Calculated properties

Calculations on C3Si2 (I4_1/amd) with DFT (PBEsol) yield a mean density of states in a window of roughly ±0.2 eV centred on EF of 0.130 states/eV per atom.
With r2SCAN meta-GGA, we obtain for B20 AlPt (P2_13) (uniaxial strain ε = +3.6% along [111]) a mean density of states in a window of roughly ±0.2 eV centred on EF of 0.200 states/eV per atom, an elastic strain energy of 11.78 meV per atom and an axial stress under uniaxial loading (tensile positive) of 7.015 GPa.
With v2-sregTM, we obtain for RuPt2Al4 (R-3m) (-1% uniaxial strain along [0001]) a mean density of states in a window of roughly ±0.2 eV centred on EF of 0.271 states/eV per atom.
Calculations on Al5N2As3 (Imm2) (same cell size and shape as Ga5N2As3) with HSE06 hybrid DFT yield a mean density of states in a window of roughly ±0.2 eV centred on EF of 0.021 states/eV per atom.
Calculations on Ti3RuCN (Amm2) (same cell size and shape as HfTi3CN) with HSE06 hybrid DFT yield a mean density of states in a window of roughly ±0.2 eV centred on EF of 0.407 states/eV per atom.
With OFR2, we obtain for Cu4Pd (I4/m) a mean density of states in a window of roughly ±0.2 eV centred on EF of 0.322 states/eV per atom.
With DFT-LDA, we obtain for VWHfN3 (Imm2) a mean density of states in a window of roughly ±0.2 eV centred on EF of 0.465 states/eV per atom.
Calculations on PbSi4C (Imm2) (uniaxial strain ε = -3.6% along [010]) with mBEEF yield a mean density of states in a window of roughly ±0.2 eV centred on EF of 0.237 states/eV per atom, an elastic strain energy of 12.37 meV per atom and an axial stress under uniaxial loading (tensile positive) of -5.916 GPa.
With TASK, we obtain for Y2ZnIn (Fm-3m) (+0.5% biaxial strain in the (110) plane) a mean density of states in a window of roughly ±0.2 eV centred on EF of 0.555 states/eV per atom and an average Fermi velocity of 4.719 10⁵ m/s.
With DFT (PBEsol), we obtain for Nb4CuGa (I422) a mean density of states in a window of roughly ±0.2 eV centred on EF of 0.810 states/eV per atom, a polycrystalline shear modulus in the Voigt-Reuss-Hill approximation of 93.96 GPa, an aggregate Young's modulus Y (VRH) of 241.3 GPa, an elastic constant C11 of 282.5 GPa, an elastic constant C12 of 144.0 GPa and an elastic constant C13 of 134.5 GPa.
Calculations on B2 AlRu ((110) in-plane biaxial strain of -0.75%) with HSE06 hybrid DFT yield a mean density of states in a window of roughly ±0.2 eV centred on EF of 0.614 states/eV per atom, an average Fermi velocity of 6.846 10⁵ m/s, an elastic strain energy of 2.035 meV per atom and a direction-averaged in-plane stress σip (positive for tension) of -3.343 GPa.
Calculations on La3Te2S (P-3m1) (at 6 GPa) with HISS yield a mean density of states in a window of roughly ±0.2 eV centred on EF of 0.472 states/eV per atom.
Calculations on InCuAgSc (F-43m) (+2% biaxial strain in (001), no Poisson relaxation) with r2SCAN+SOC yield a mean density of states in a window of roughly ±0.2 eV centred on EF of 0.372 states/eV per atom, an average Fermi velocity of 6.141 10⁵ m/s, an elastic strain energy of 8.859 meV per atom and a direction-averaged in-plane stress σip (positive for tension) of 3.813 GPa.
With DFT-LDA, we obtain for C11b AlCr2 (I4/mmm) (uniaxially strained by +2% along [100], zero transverse strain) a mean density of states in a window of roughly ±0.2 eV centred on EF of 0.838 states/eV per atom, an average Fermi velocity of 2.754 10⁵ m/s, an elastic strain energy of 5.545 meV per atom and an axial stress under uniaxial loading (tensile positive) of 7.325 GPa.
With DFT-LDA, we obtain for Ga3AlN2As2 (Cm) (on the lattice of Ga3AlN2P2) a mean density of states in a window of roughly ±0.2 eV centred on EF of 0.059 states/eV per atom.
Calculations on Pt4Co (I4/m) with DFT-LDA yield a mean density of states in a window of roughly ±0.2 eV centred on EF of 1.459 states/eV per atom, a DOS spin polarization near EF of -17.94 % and a largest single-site spin moment (m_max) of 1.896 Bohr magnetons.
With v2-sregTM, we obtain for B2 AlRh (uniaxial strain ε = -1% along [110]) a mean density of states in a window of roughly ±0.2 eV centred on EF of 0.277 states/eV per atom and an average Fermi velocity of 5.549 10⁵ m/s.
With vdW-DF-cx, we obtain for Zr3Te5Se (R3) a mean density of states in a window of roughly ±0.2 eV centred on EF of 0.311 states/eV per atom.
With rVV10, we obtain for NbV2Au3 (P4/mmm) (on the lattice of NbV2Rh3) a mean density of states in a window of roughly ±0.2 eV centred on EF of 0.993 states/eV per atom.
Calculations on PdRb2F5 (P4/mmm) (at a pressure of 5 GPa) with SOGGA yield a mean density of states in a window of roughly ±0.2 eV centred on EF of 0.062 states/eV per atom.
Calculations on AuIn2 (Fm-3m) (+0.75% uniaxial strain along [110]) with revTPSS yield a mean density of states in a window of roughly ±0.2 eV centred on EF of 0.338 states/eV per atom, an average Fermi velocity of 11.93 10⁵ m/s, an elastic strain energy of 0.046 meV per atom and an axial stress under uniaxial loading (tensile positive) of 0.220 GPa.
Calculations on TaZrAg (Cmme) with HSE12 yield a mean density of states in a window of roughly ±0.2 eV centred on EF of 0.758 states/eV per atom.
With DFT (PBEsol), we obtain for KSe8 (I-4m2) a mean density of states in a window of roughly ±0.2 eV centred on EF of 0.356 states/eV per atom.
Calculations on Al2CuNi (I-4m2) with HSEsol yield a mean density of states in a window of roughly ±0.2 eV centred on EF of 0.259 states/eV per atom and an average Fermi velocity of 8.836 10⁵ m/s.
With r2SCAN meta-GGA, we obtain for Fe2Ir2CaSrGe4 (C222) a mean density of states in a window of roughly ±0.2 eV centred on EF of 0.549 states/eV per atom, a DOS spin polarization near EF of -8.91 % and a largest single-site spin moment (m_max) of 2.802 Bohr magnetons.
Calculations on NiCoLaB2 (I-4m2) with r2SCAN meta-GGA yield a mean density of states in a window of roughly ±0.2 eV centred on EF of 0.404 states/eV per atom, an intraband plasma frequency ωp (isotropic average) of 3.943 eV, an ωp (basal plane) of 3.428 eV, a Drude plasma energy ħω_p along the c axis of 4.810 eV, a direction-averaged ρλ of 15.04 10⁻¹⁶ Ω m² and a ρ0λ within the basal plane of 19.07 10⁻¹⁶ Ω m².
Calculations on TaNiF6 (Fm-3m) with PBEsol+SOC yield a mean density of states in a window of roughly ±0.2 eV centred on EF of 1.251 states/eV per atom, a largest single-site spin moment (m_max) of 1.170 Bohr magnetons and a largest magnitude of the atomic orbital moment μL of 0.108 Bohr magnetons.
With optB88-vdW, we obtain for Ni2W (Immm) a mean density of states in a window of roughly ±0.2 eV centred on EF of 0.602 states/eV per atom and an average Fermi velocity of 4.218 10⁵ m/s.
With r2SCAN meta-GGA, we obtain for YCoF6 (R-3) (remark: doubtful: the run may have ended in a false, metastable or unconverged electronic or spin state) a mean density of states in a window of roughly ±0.2 eV centred on EF of 0.678 states/eV per atom and a DOS spin polarization near EF of -100 %.
With revTPSS, we obtain for BaIrF6 (R-3m) a mean density of states in a window of roughly ±0.2 eV centred on EF of 0.856 states/eV per atom, a DOS spin polarization near EF of -98.78 % and a largest single-site spin moment (m_max) of 0.702 Bohr magnetons.
Calculations on GaPd2Pt (P4/mmm) with rev-vdW-DF2 yield a mean density of states in a window of roughly ±0.2 eV centred on EF of 0.895 states/eV per atom and an average Fermi velocity of 3.233 10⁵ m/s.
Calculations on Au2LaGeSi (I4mm) with r2SCAN+SOC yield a mean density of states in a window of roughly ±0.2 eV centred on EF of 0.273 states/eV per atom.